Calculated properties

The point defect Ag$_\text{Zr}$ in ordered Hf$_{0.5}$Zr$_{0.5}$O$_2$ (space group Cmmm, orthorhombic) was studied in HSE, where its distance between Ag and its nearest neighbor O in the -3 charge state equals 2.26 Å and its Δr(Ag) from the lattice site, q = -3 equals 0.01 Å.